Computed values

At the r2SCAN level, Li<sub>3</sub>IrO<sub>3</sub> (P4<sub>2</sub>/mnm) shows a modulus of rigidity (G) of 34 GPa and a Young modulus of 87 GPa.
According to r2SCAN, PaZrOs (I4mm) has a modulus of rigidity (G) of 32 GPa and a Young modulus of 89 GPa.
At the r2SCAN level, Be7Ni8Cr14Sn2O40 (Pm) shows a modulus of rigidity (G) of 83 GPa and a Young modulus of 218 GPa.
At the r2SCAN level, Ba<sub>2</sub>Mn<sub>3</sub>CuAs<sub>3</sub>Te (P4/nmm) shows a modulus of rigidity (G) of 23 GPa and a Young modulus of 59 GPa.
According to r2SCAN, L12 Ni<sub>3</sub>Ge has a modulus of rigidity (G) of 99 GPa and a Young modulus of 256 GPa.
According to r²SCAN+rVV10, Cs<sub>4</sub>K<sub>4</sub>CrO<sub>5</sub>(N<sub>3</sub>)<sub>3</sub>F (P1) has a modulus of rigidity (G) of 6 GPa and a Young modulus of 17 GPa.
At the r2SCAN level, Ti<sub>12</sub>W<sub>16</sub>C<sub>19</sub> (R3m) shows a modulus of rigidity (G) of 133.9 GPa and a Young modulus of 350 GPa.
At the r²SCAN+rVV10 level, CmSI (P2<sub>1</sub>/c) shows a modulus of rigidity (G) of 22 GPa and a Young modulus of 57 GPa.
At the r2SCAN level, Cu<sub>8</sub>ZnBe<sub>3</sub>O<sub>16</sub> (P-4m2) shows a modulus of rigidity (G) of 97 GPa and a Young modulus of 250 GPa.
At the r2SCAN level, Co<sub>3</sub>GaGe<sub>2</sub> (P6/mmm) shows a modulus of rigidity (G) of 90 GPa and a Young modulus of 224 GPa.
According to r²SCAN+rVV10, scandium selenite (P6<sub>3</sub>/m) has a modulus of rigidity (G) of 15 GPa and a Young modulus of 38 GPa.
According to r2SCAN, MnFe<sub>11</sub>B<sub>24</sub> (Pm) has a modulus of rigidity (G) of 249 GPa and a Young modulus of 595 GPa.
According to r²SCAN+U, Ca4MgFe8O17 (C2) has a modulus of rigidity (G) of 66 GPa and a Young modulus of 174 GPa.
At the r2SCAN level, Zr<sub>2</sub>Ge (I4/mcm) shows a modulus of rigidity (G) of 89 GPa and a Young modulus of 217 GPa.
At the r²SCAN+U level, AlV2O4 (Cm) shows a modulus of rigidity (G) of 94 GPa and a Young modulus of 247 GPa.
According to r2SCAN, Bi<sub>4</sub>Co<sub>2</sub>O<sub>9</sub> (P1) has a modulus of rigidity (G) of 27 GPa and a Young modulus of 72 GPa.
At the r2SCAN level, K<sub>2</sub>VMnH<sub>6</sub> (Fm-3m) shows a modulus of rigidity (G) of 38 GPa and a Young modulus of 89 GPa.
According to r2SCAN, CoPd<sub>4</sub>Ga<sub>3</sub> (Pbam) has a modulus of rigidity (G) of 51 GPa and a Young modulus of 138 GPa.
According to r²SCAN+rVV10, TiGeO<sub>3</sub> (R-3) has a modulus of rigidity (G) of 29 GPa and a Young modulus of 73 GPa.
According to r2SCAN, V<sub>7</sub>Mn<sub>8</sub>Si (Pm-3m) has a modulus of rigidity (G) of 83 GPa and a Young modulus of 195 GPa.
According to r2SCAN, YScTi<sub>2</sub>Fe<sub>6</sub>Al<sub>2</sub> (Pm) has a modulus of rigidity (G) of 63 GPa and a Young modulus of 159 GPa.
According to r²SCAN+U, ScTiOsO6 (P1) has a modulus of rigidity (G) of 75 GPa and a Young modulus of 189 GPa.
At the r2SCAN level, TlNbF6 (Fm-3m) shows a modulus of rigidity (G) of 3.8 GPa and a Young modulus of 10.5 GPa.
At the r2SCAN level, Bi2CrMoO6 (R3) shows a modulus of rigidity (G) of 51 GPa and a Young modulus of 135 GPa.
According to PBEsol, LaThCo<sub>2</sub>Ni<sub>8</sub> (P6/mmm) has a modulus of rigidity (G) of 69 GPa and a Young modulus of 183 GPa.
According to r2SCAN, Mn<sub>3</sub>BC (Cmcm) has a modulus of rigidity (G) of 127 GPa and a Young modulus of 308 GPa.
According to r²SCAN+rVV10, CdGa<sub>2</sub>Bi<sub>2</sub>Se (P6<sub>3</sub>mc) has a modulus of rigidity (G) of 22 GPa and a Young modulus of 56 GPa.
According to r2SCAN, Sc<sub>2</sub>Fe (P-1) has a modulus of rigidity (G) of 29 GPa and a Young modulus of 76 GPa.
At the r²SCAN+rVV10 level, B4 magnesium selenide shows a modulus of rigidity (G) of 17 GPa and a Young modulus of 45 GPa.
At the r²SCAN+U+rVV10 level, Ni<sub>2</sub>Mo<sub>3</sub>O<sub>8</sub> (P6<sub>3</sub>mc) shows a modulus of rigidity (G) of 61 GPa and a Young modulus of 165 GPa.
According to r²SCAN+rVV10, Li<sub>2</sub>BeGeO<sub>4</sub> (I-4) has a modulus of rigidity (G) of 65 GPa and a Young modulus of 163 GPa.
According to r2SCAN, Co<sub>2</sub>VO<sub>6</sub> (P-31m) has a modulus of rigidity (G) of 142 GPa and a Young modulus of 364 GPa.